Calculated properties

Within r2SCAN+rVV10, a titanium adatom on palladium (100) (remark: this method missed its lab check on metal adatoms; the adatom is metastable, as it's lower once it enters or rearranges the surface; the slab's magnetism may be an artefact) is found to have an adsorption energy relative to the free atom (negative = bound) of -6.667 eV.
Within rev-vdW-DF2, Sb/1T-SnS$_{2}$ monolayer (single adatom) (remark: not checked against measurements) is found to have an adsorption energy relative to the free atom (negative = bound) of -1.519 eV.
an isolated In adatom on clean β-Mo$_{2}$N(001) was studied in r2SCAN+rVV10 (remark: this method missed its lab check on metal adatoms; the slab's magnetism may be an artefact), where its adsorption energy relative to the free atom (negative = bound) equals -3.136 eV.
one Co atom adsorbed on two Zn monolayers grown pseudomorphically on Cu(111) was studied in r2SCAN+rVV10 (remark: this method missed its lab check on metal adatoms; the added element's arrangement is assumed), where its adsorption energy relative to the free atom (negative = bound) equals -2.474 eV.
Within RPBE, a single Ag atom adsorbed on the W(110) surface at a biaxial tensile strain of 1.5% (remark: the same calculation in r2SCAN+rVV10 missed its lab check on metal adatoms) is found to have an adsorption energy relative to the free atom (negative = bound) of -2.347 eV.
Within r2SCAN+rVV10, a silver adatom on iridium (110) (remark: this method missed its lab check on metal adatoms; the program warned about an electronic state; the slab's magnetism may be an artefact) is found to have an adsorption energy relative to the free atom (negative = bound) of -3.483 eV.
a single F adatom on Re(0001) was studied in RPBE (remark: not checked against measurements), where its adsorption energy relative to the free atom (negative = bound) equals -3.946 eV.
Within RPBE, a tin adatom on molybdenum (211) (remark: the same calculation in r2SCAN+rVV10 missed its lab check on metal adatoms) is found to have an adsorption energy relative to the free atom (negative = bound) of -4.377 eV.